DFT results

Task: estimate the HSE06 hybrid DFT result for SnGe4Si [Cm].
Answer: lattice constant a 13.56 Å, lattice constant b 4.088 Å, lattice constant c 5.788 Å, density 5.000 g/cm³, mean distance to the nearest neighbour 2.465 Å and β of the conventional cell 115.2 °

Task: estimate the DFT (PBEsol) result for ZnTe [F-43m].
Answer: lattice constant a 6.066 Å
When it is measured, a = 6.101 Å.

Q: What does r2SCAN meta-GGA give for orthorhombic C₂GeSi₃ [Pmn2₁]?
A: The lattice constant a is 3.121 Å, the lattice constant b is 10.79 Å and the lattice constant c is 4.567 Å.

Task: estimate the r2SCAN meta-GGA result for a substitutional Bi impurity at the Si site (BiSi) in tetragonal Si₂TaZr₂ [P4/mbm] (Bi doping level: 25%).
Answer: lattice constant a 7.036 Å, lattice constant c 3.827 Å, mean distance from the doped site to its 9 nearest neighbours 2.906 Å and change in volume per atom 7.545 %

Task: estimate the r2SCAN meta-GGA result for La6NiSn2 [P31m].
Answer: lattice constant a 8.460 Å and lattice constant c 4.514 Å

Task: estimate the r2SCAN meta-GGA result for rhombohedral O₄SrU [R3̄m].
Answer: lattice constant a 3.921 Å and lattice constant c 18.55 Å
In experiments on O4SrU (R-3m), a = 3.99, c = 18.37 Å.

Q: What does DFT (PBEsol) give for a (110)-oriented film of Au₂La (~8 Å thick)?
A: The lattice constant a is 5.938 Å, the lattice constant b is 5.938 Å, the mean distance to the nearest neighbour is 2.845 Å and the height between the outermost atoms is 6.833 Å.

Q: What does HSE06 hybrid DFT give for monoclinic Ge₂HfO₇Sn [C2]?
A: The lattice constant a is 7.201 Å, the lattice constant b is 8.766 Å and the lattice constant c is 4.859 Å.